When the decomposition of surface-bound H2O to surface-bound OH and hydrogen adatom on Ni(111) is calculated with optB88-vdW//rev-vdW-DF2 (remark: the same calculation in rev-vdW-DF2 missed its lab check), the activation barrier from the adsorbed reactant is 0.95 eV and the energy of the transition state relative to the gas-phase reactant is 0.48 eV.